Simulation summary

Within r2SCAN ΔSCF on r2SCAN+rVV10 geometries, a surface Zn atom (bonded to 3 O, and to Cl of the adsorbate; 0.2 Å below the adsorbate-free surface's top heavy atom) beside the adsorbed product of the step Si2Cl6 → SiCl3* + SiCl3* (SiCl3 = trichlorosilyl) on bare wurtzite ZnO(10-10) (coverage 0.75 per nm²) (remark: its lab check passed, but had no case like this; its calibration, in a metal, may not carry over; the product may have lower forms) is found to have a Zn 2p3/2 binding energy (referenced to the vacuum level of the adsorbate-free surface, calibrated to one measured line) of 1026.94 eV.